Calculated properties

According to r2SCAN on HSE06 geometries, the V$_{N}$–C$_{N}$ center in h-BN (at the measured lattice, charge +1, spin 1/2, about Cs symmetry, nucleus: B with 2 N at 1.40 to 1.41 Å, 2.85 Å from the atom with the most spin) (remark: in a test radical the isotropic part was over 25% off the all-electron value) has an isotropic ¹¹B hyperfine coupling constant of -3.94 MHz and a ¹¹B anisotropic hyperfine constant b (A∥ = a + 2b) of 0.57 MHz.